crystal  symmetry  theory  electron effective mass [m_e]
YNbO2(TeO3)2  Cmce  r2SCAN  4.50